Calculated properties

| compound | symmetry | theory | remark | E_f [eV/atom] |
|---|---|---|---|---|
| Mg4TiAg | P4/mmm | r²SCAN+rVV10 | - | 0.0 |
| CdCoCu4O6 | Pmm2 | DFT (r2SCAN) | not the ground state; doubtful | -0.8 |